Simulation summary

Compound & Symmetry & System & Theory & Mean outward shift of the defect site's first shell of neighbours [Å] & Largest shift of a host atom [Å] \\
\hline
rhombohedral Y$_{3}$Zr$_{3}$TaN$_{8}$ & R$\bar{3}$m & neutral Ta-on-Zr antisite (Ta$_{Zr}$), supercell size: 30 atoms & r2SCAN & -0.062 & 0.067 \\